Computed values

Task: estimate the DFT-PBEsol result for Cu₃Al₂ [R3̄m].
Answer: density 6.214 g/cm³, mean distance to the nearest neighbour 2.526 Å, lattice constant a 2.702 Å, lattice constant c 31.01 Å and mean distance from the Al site to its 12 nearest neighbours 2.698 Å
In the lab, Cu3Al2 (δ) shows a density of 6.25 g/cm³.

Task: estimate the PBE+D3(BJ) result for portlandite (CaH₂O₂) (+4.5% biaxial strain in the (0001) plane).
Answer: calculated band gap 3.95 eV

Q: What does DFT-PBE give for InSc3O6 [R3]?
A: The density is 4.670 g/cm³, the mean distance to the nearest neighbour is 2.087 Å, the lattice constant a is 5.418 Å, the lattice constant c is 14.51 Å and the mean distance from the Sc site to its 6 nearest neighbours is 2.148 Å.

Task: estimate the DFT-PBE result for MoGeSi [P2₁/m] (+2% uniaxial strain along [100]).
Answer: longest distance from Ge to its first shell of neighbours 3.089 Å and mean transverse strain -0.440 %